Computed values

| Compound | Space group | System | Functional | Electron work function [eV] |
|---|---|---|---|---|
| (110)-oriented Ir3Co4Pt surface | P4mm | 9.3 Å film | PBEsol | 5.34 |